First-principles data

Q: What does HSE06+D3(BJ) give for C28H30O2S2 (space group P-1) (remark: doubtful: the cell isn't fully relaxed; without LO-TO splitting)?
A: The ω$_{max}$(Γ) is 3227 cm⁻¹.

Task: estimate the DFT (PBEsol) result for GaAl$_5$As$_6$ (space group Pmm2) (ε$_{biax}$ = -1.2% in the (001) plane).
Answer: E$_{strained}$ − E$_{unstrained}$ 2.339 meV atom⁻¹ and mean in-plane stress σ$_∥$ (positive = tensile) -1.358 GPa

Q: What does PET-OMAD-S (machine-learned potential) give for Pb$_2$SnCdTe$_4$ (space group R3m) (R3m ordered phase, 30% dissimilar pairs)?
A: The mean atomic volume is 31 Å³ per atom.

Task: estimate the WC result for LaCuGa$_3$ (space group I4mm).
Answer: electronic density of states near the Fermi level (within about 0.2 eV) 0.313 states/eV per atom

Task: estimate the DFT (r2SCAN) result for orthorhombic TaRbCs2S2Se2 (space group Cmm2, orthorhombic).
Answer: ΔH$_f$ -1.4 eV per atom

Task: estimate the r2SCAN+D3(BJ) result for CdTe (space group R-3m).
Answer: incompressibility 23 GPa
In experiments on CdTe (zincblende, F-43m), the bulk modulus is 42 GPa.

Q: What does AM05 give for Co$_3$Pd$_2$Ni$_3$ (space group P3m1) (remark: doubtful: it includes the strain energy of another functional's geometry)?
A: The ΔH$_f$ is 0.1 eV per atom.

Task: estimate the DFT (r2SCAN) result for inverse perovskite Sc$_3$InN (ε$_{biax}$ = +2.4% in the (111) plane).
Answer: electronic density of states near the Fermi level (within about 0.2 eV) 0.505 states/eV per atom and mean in-plane stress σ$_∥$ (positive = tensile) 5.724 GPa